DFT results

Calculations on AgPb [Pm-3m] with PBEsol yield an average DOS within approximately ±0.4 eV of the Fermi level of 0.329 states/eV per atom and a ΔE_mix vs. Im-3m Pb and Im-3m Ag of 76.28 meV/atom.
With r²SCAN, we obtain for VWN2 [Imm2] an average DOS within approximately ±0.4 eV of the Fermi level of 0.472 states/eV per atom.
Calculations on a zirconium substitutional on lutetium in B2 AuLu (25% Zr-doped) with WC yield an average DOS within approximately ±0.4 eV of the Fermi level of 0.731 states/eV per atom.
With PBEsol, we obtain for a nickel substitutional on cobalt in Co2Pd [Immm] (10% Ni-doped) an average DOS within approximately ±0.4 eV of the Fermi level of 1.034 states/eV per atom, a degree of spin polarisation around E_F of -69.41 %, a total magnetic moment per cell of 18.26 μ_B and a largest local spin magnetic moment μ_spin of 1.861 μ_B.
With PBEsol, we obtain for a neutral tungsten-on-niobium antisite in NbTe4W [P-6m2] (simulation box of 24 atoms) (remark: doubtful) an average DOS within approximately ±0.4 eV of the Fermi level of 0.361 states/eV per atom.
Calculations on a neutral fluorine vacancy in CoF6Ti [Fm-3m] (simulation box of 32 atoms) with r²SCAN (remark: not the ground state) yield an average DOS within approximately ±0.4 eV of the Fermi level of 0.381 states/eV per atom, a degree of spin polarisation around E_F of -62.62 %, a total magnetic moment per cell of 11 μ_B and a largest local spin magnetic moment μ_spin of 2.544 μ_B.
With LAK, we obtain for Au substituting for Pt in L12 Pt3Zn [Pm-3m] (1 in 24) an average DOS within approximately ±0.4 eV of the Fermi level of 0.764 states/eV per atom.
Calculations on B4N3As [Pmm2] with revTPSS yield an average DOS within approximately ±0.4 eV of the Fermi level of 0.027 states/eV per atom.
With LDA, we obtain for a silicon substitutional on aluminum in ordered BeIr2Ga0.5Al0.5 [R-3m] (1-in-4 replacement) (remark: doubtful: the average over energy may be far from the value at the Fermi level itself, and can even change the other way) an average DOS within approximately ±0.4 eV of the Fermi level of 0.253 states/eV per atom.
With r²SCAN, we obtain for B1 AlAs (remark: doubtful) an average DOS within approximately ±0.4 eV of the Fermi level of 0.284 states/eV per atom.
Calculations on Bi substituting for Te (site 2 of 4) in WTiMo2Te8 [Cm] (1 in 16) with rev-vdW-DF2 (remark: doubtful: the average over energy may be far from the value at the Fermi level itself, and can even change the other way) yield an average DOS within approximately ±0.4 eV of the Fermi level of 0.431 states/eV per atom.
With PBE, we obtain for a nitrogen substitutional on carbon (next to 3 Nb and 3 Ti) in Al2C2Nb3Ti [P3m1] (1-in-8 replacement) an average DOS within approximately ±0.4 eV of the Fermi level of 0.383 states/eV per atom.
Calculations on rocksalt HfN with rVV10 yield an average DOS within approximately ±0.4 eV of the Fermi level of 0.293 states/eV per atom.
Calculations on a neutral oxygen interstitial defect in C2NbSc [R-3m] (simulation box of 28 atoms) with r²SCAN yield an average DOS within approximately ±0.4 eV of the Fermi level of 0.178 states/eV per atom.
Calculations on an oxygen substitutional on carbon in rocksalt CTa [Fm-3m] (1-in-16 replacement) with optB88-vdW yield an average DOS within approximately ±0.4 eV of the Fermi level of 0.307 states/eV per atom.
With r²SCAN, we obtain for AsCNb2 MAX phase an average DOS within approximately ±0.4 eV of the Fermi level of 0.339 states/eV per atom.
With PBEsol, we obtain for an aluminum substitutional on silicon in CGe3Si4 [P-43m] (12.5% Al-doped) an average DOS within approximately ±0.4 eV of the Fermi level of 0.216 states/eV per atom.
Calculations on MnP-type PdSi [Pnma] with r²SCAN yield an average DOS within approximately ±0.4 eV of the Fermi level of 0.267 states/eV per atom.
Calculations on Sb substituting for Si in SrAlSi [P-6m2] (1 in 8) with r²SCAN yield an average DOS within approximately ±0.4 eV of the Fermi level of 0.388 states/eV per atom.
With rev-vdW-DF2, we obtain for a neutral molybdenum vacancy in MoSe4Ta [P-6m2] (simulation box of 24 atoms) an average DOS within approximately ±0.4 eV of the Fermi level of 0.717 states/eV per atom.
Calculations on BaNbO6SrTi [F-43m] with PBEsol yield an average DOS within approximately ±0.4 eV of the Fermi level of 0.205 states/eV per atom and a Sr2TiNbO6–Ba2TiNbO6 mixing energy (I4/m endmembers as reference) of 6.581 meV/atom.
With PBE, we obtain for a tin substitutional on germanium (next to 1 Ge, 4 Si and 5 W) in GeSiW [Amm2] (12.5% Sn-doped) an average DOS within approximately ±0.4 eV of the Fermi level of 0.210 states/eV per atom.
With r²SCAN, we obtain for a nitrogen substitutional on oxygen in BiCuOTe [P4/nmm] (12.5% N-doped) an average DOS within approximately ±0.4 eV of the Fermi level of 0.151 states/eV per atom.
Calculations on a neutral C vacancy in Si7C [P-43m] (32-atom cell) with GFN1-xTB (tight binding) yield an average DOS within approximately ±0.4 eV of the Fermi level of 0.434 states/eV per atom.
With r²SCAN, we obtain for a neutral platinum vacancy in damiaoite (In2Pt) (simulation box of 24 atoms) an average DOS within approximately ±0.4 eV of the Fermi level of 0.419 states/eV per atom.
With PBEsol, we obtain for NbSiAs [P4/nmm] an average DOS within approximately ±0.4 eV of the Fermi level of 0.234 states/eV per atom.
Calculations on ordered W0.125Mo0.875N [Cm] with LDA yield an average DOS within approximately ±0.4 eV of the Fermi level of 0.403 states/eV per atom.
Calculations on NiSi2 [R-3m] (-2% biaxial strain in the (111) plane) with LDA (remark: doubtful) yield an average DOS within approximately ±0.4 eV of the Fermi level of 0.283 states/eV per atom.
With PBEsol, we obtain for a neutral titanium-on-hafnium antisite (site 3 of 4) in C2Hf4N3Ti [Cm] (simulation box of 30 atoms) an average DOS within approximately ±0.4 eV of the Fermi level of 0.263 states/eV per atom.
Calculations on C5Hf2NbTi2 [R3m] with r²SCAN yield an average DOS within approximately ±0.4 eV of the Fermi level of 0.202 states/eV per atom.
Calculations on a neutral Al vacancy (next to 11 Al and 1 Cu) in CuAl4 [Immm] (35-atom cell) with r²SCAN yield an average DOS within approximately ±0.4 eV of the Fermi level of 0.366 states/eV per atom.
With r²SCAN, we obtain for BCSc [P6_3/mmc] an average DOS within approximately ±0.4 eV of the Fermi level of 0.137 states/eV per atom.